First-principles data

1. Te8 V5 [P-3m1, No. 164]: r2SCAN+rVV10 net spin moment 0.7 μ_B/atom